Simulation summary

TASK run on interstitial O near the a-SiO2/a-InGaZnO4 interface, 0.4 Å into the amorphous InGaZnO4 from interface 2, bonded to 1 O + 1 Si at charge +1, bonded to 1 Si + 1 Zn at charge -2 (remark: one site in one model; a metastable level in HSE06; the glass itself may hold the carrier; the defect moves or rebonds away from this site; the same calculation in HSE06 missed its lab check) finished: transition level above valence band of amorphous InGaZnO4 (0/-1) = 0.69 eV
TASK run on a-Al2O3/a-InGaZnO4 interface with a nearby oxygen vacancy, a-Al2O3 side, 3.1 Å from interface 2, site with 3 Al nearest neighbors (remark: one site in one model; one charge is only metastable; the same calculation in HSE06 missed its lab check) finished: transition level above valence band of amorphous InGaZnO4 (+1/0) = 3.06 eV